We ran DFT (PBEsol) on BaZrSiO5 (C2/c) and found that its average electron effective mass is 1.08 m_0.
We ran r2SCAN meta-GGA on MgAg2SnSe4 (I-42m) and found that its average electron effective mass is 0.10 m_0.